Q: What does PET-OMAD-S+D3(BJ) (machine-learned potential) give for Hg$_{3}$Se$_{2}$S (space group #8)?
A: The highest zone-centre vibration of the computed cell is 269.5 cm⁻¹.

Task: estimate the WC result for Ge$_{2}$Sn$_{4}$SiC (space group #38) (uniaxially strained by +1.6% along [100], zero transverse strain).
Answer: calculated band gap 0.0 eV